Calculated properties

DFT (r2SCAN) gives ScMoRe intermetallic in #74 a bulk modulus K of 202 GPa.

r2SCAN+rVV10 predicts that CsBe2As2 (cesium beryllium arsenide) in #139 has a V/N of 21.2 Å³ per atom.